Computed values

- electron-induced dipolar dissociation of gaseous PbI₄ into I⁻ and rearranged PbI₃⁺: PBE0-D3(BJ)//ωB97X-D3(BJ) (remark: not checked against measurements) thermodynamic threshold energy at 0 K 6.40 eV
- reaction HfCl(OH)₃(g) + e⁻ → Hf(OH)₃(g) + Cl⁻(g): PBE0-D3(BJ)//ωB97X-D3(BJ) (remark: not checked against measurements) thermodynamic threshold energy at 0 K 1.78 eV
- gas-phase ion-pair formation e⁻ + Ru(cod)(CO)2 → Ru(cod)(CO)⁻ + CO⁺ + e⁻, cod: 1,5-cyclooctadiene: B2GP-PLYP-D3(BJ)//ωB97X-D3(BJ) (remark: not checked against measurements) thermodynamic threshold energy at 0 K 15.02 eV
- gas-phase dissociative ionization e⁻ + GaMe2(SMe) → GaMe2⁺ + SMe + 2 e⁻: B2GP-PLYP-D3(BJ)//ωB97X-D3(BJ) (remark: not checked against measurements) thermodynamic threshold energy at 0 K 9.46 eV
- gas-phase ion-pair formation e⁻ + Nb(NtBu)(OH) → Nb(NtBu)⁺ + OH⁻ + e⁻: ωB97M-V//ωB97X-D3(BJ) (remark: not checked against measurements; a ground state's spin is unsure) thermodynamic threshold energy at 0 K 9.43 eV
- gas-phase dissociative ionization e⁻ + CH2FCF2 → CH2=CF2 + F⁺ + 2 e⁻, parent molecule: 1,1,2-trifluoroethyl radical: r2SCAN-D4//ωB97X-D3(BJ) (remark: not checked against measurements) thermodynamic threshold energy at 0 K 19.69 eV
- gas-phase dissociative ionization e⁻ + Ge(iPr)Cl3 → Ge(iPr)Cl2 + Cl⁺ + 2 e⁻: PBE0-D3(BJ)//ωB97X-D3(BJ) (remark: not checked against measurements) thermodynamic threshold energy at 0 K 16.93 eV
- gas-phase dissociative ionization e⁻ + ZrCl(OEt) → ZrCl + OEt⁺ (rearranged) + 2 e⁻: PBE0-D3(BJ)//ωB97X-D3(BJ) (remark: not checked against measurements; a ground state's spin is unsure) thermodynamic threshold energy at 0 K 11.41 eV
- gas-phase dissociative ionization e⁻ + SiH3(dmae) → SiH2(dmae)⁺ + H + 2 e⁻, dmae: 2-dimethylaminoethoxo: r2SCAN-D4//ωB97X-D3(BJ) (remark: not checked against measurements) thermodynamic threshold energy at 0 K 8.21 eV
- gas-phase dissociative electron attachment e⁻ + PH2(OMe) → PH2⁻ + OCH3: ωB97M-V//ωB97X-D3(BJ) (remark: not checked against measurements) thermodynamic threshold energy at 0 K 2.15 eV
- gas-phase dissociative ionization e⁻ + Si(NEtMe)(OMe)3 → Si(NEtMe)(OMe)2⁺ + OCH3 + 2 e⁻: B2GP-PLYP-D3(BJ)//ωB97X-D3(BJ) (remark: not checked against measurements) thermodynamic threshold energy at 0 K 10.72 eV
- the gas-phase ion-pair formation e⁻ + SiCl2(OH) → SiCl2⁺ + OH⁻ + e⁻: r2SCAN-D4//ωB97X-D3(BJ) (remark: not checked against measurements) thermodynamic threshold energy at 0 K 11.46 eV